Calculated properties

r²SCAN+rVV10 run on RhGeTe (space group Pbca) finished: computed minimum direct band gap = 0.47 eV
HSE06 run on scheelite lithium yttrium tetrafluoride finished: computed minimum direct band gap = 10.42 eV; vs observed: band gap 10.3 eV (scheelite, single crystal)